DFT results

Q: What does DFT (PBE) give for MnDySi3 in #65?
A: The average volume per atom is 17.1 Å3/atom.